First-principles data

Within r²SCAN ΔSCF on r²SCAN+rVV10 geometries, a surface Zn atom (bonded to 3 O, and to N of the adsorbate; 0.1 Å above the adsorbate-free surface's top heavy atom; one of 2 alike) beside the adsorbed product of the step Sn(NMe2)4 → Sn(NMe2)3* + NMe2* on bare wurtzite ZnO(10-10) (coverage 0.75 per nm²) (remark: its lab check passed, but had no case like this; its calibration, in a metal, may not carry over; the product may have lower forms) is found to have a binding energy E_b of the zinc 2p3/2 level with respect to the vacuum level of the surface without adsorbates (calibrated to one measured line) of 1026.02 eV.